crystal & space group & theory & remark & energy of formation [eV per atom] \\
\hline
Sr$_2$ZrPt$_3$Sb$_4$ & P$\bar{4}$m2, tetragonal & DFT (LDA) & - & -0.78 \\
MoMg$_6$ & Fm$\bar{3}$m, cubic & DFT-PBEsol & - & 0.27 \\
MnFeB$_8$ & P2/m, monoclinic & DFT-r2SCAN & - & -0.17 \\
Cs3OsO4 & I4/mmm & SCAN & doubtful: it includes the strain energy of another functional's geometry & -1.49 \\
La$_2$Ni$_3$MnSn$_4$ & P$\bar{4}$m2, tetragonal & MS-B86bl & not the ground state; doubtful: it includes the strain energy of another functional's geometry & -0.57 \\
CeAu2Ga2 & #139 & DFT-PBEsol & - & -0.57 \\
SrMgIn$_2$Ga$_2$ & P$\bar{3}$m1, trigonal & DFT-r2SCAN & - & -0.32 \\
KGeP & P63mc & PET-MAD-S 1.6 (machine-learned potential) & - & -0.40 \\
TaPd$_2$Au & I4/mmm, tetragonal & PET-OMat-S (machine-learned potential) & - & -0.36 \\
Ti$_4$NiRh & P4/mmm, tetragonal & DFT-r2SCAN & - & -0.48 \\
SnAsO$_4$F & C2/m, monoclinic & SevenNet-0 (machine-learned potential) & - & -1.54 \\
LaScH2I4 & C2/m & r2SCAN+D3(BJ) & - & -1.49 \\